{"compound": "Ti4PN2S", "space_group": "P-6m2", "method": "SCAN", "V/N [Å³/atom]": 12.1}
{"compound": "LaTi2Ga2 intermetallic", "space_group": "I4/mmm", "method": "rVV10", "net spin moment [μB per atom]": 0.35}
{"compound": "Pd3FeZn2 intermetallic", "space_group": "P4/mmm", "method": "HSEsol", "V/N [Å³/atom]": 13.8}
{"compound": "Al8PAs6Sb", "space_group": "R3m", "method": "PET-OMat-S (machine-learned potential)", "V/N [Å³/atom]": 24.0}
{"compound": "HfTiMnRh intermetallic", "space_group": "P4mm", "method": "HSE06 hybrid DFT", "Θ_D (elastic) [K]": 419.4}
{"compound": "Li2Ta2SeS3", "space_group": "P3m1", "system": "under uniaxial strain of -1.5% in the [1-100] direction", "method": "r2SCAN meta-GGA", "V/N [Å³/atom]": 16.1}
{"compound": "PbCd4SeTe4", "space_group": "I4/mmm", "system": "lattice parameters set to PbSn4SeTe4 values", "method": "r2SCAN meta-GGA", "mean nearest-neighbour distance [Å]": 3.067, "mean distance between the cadmium site and the 6 closest atoms [Å]": 3.162}
{"compound": "Rh3PtGa2 intermetallic", "space_group": "P2/m", "system": "+1% equibiaxial strain in (001)", "method": "HSE06 hybrid DFT", "V/N [Å³/atom]": 14.0}
{"compound": "TaZr3CN3", "space_group": "Pmm2", "method": "HSE03", "V/N [Å³/atom]": 11.7}
{"compound": "CaZn3In", "space_group": "I4mm", "method": "r2SCAN meta-GGA", "lowest zone-center optical phonon frequency (negative if imaginary) [cm^-1]": 53.82}
{"compound": "WMoIrPt", "space_group": "Pmmm", "method": "HSE06 hybrid DFT", "remark": "doubtful: it includes the strain energy of another functional's geometry", "E_f [eV/atom]": -0.32}
{"compound": "LaAuSn", "space_group": "P63mc", "system": "+1% biaxial strain in the (0001) plane", "method": "HSE06 hybrid DFT", "V/N [Å³/atom]": 26.3}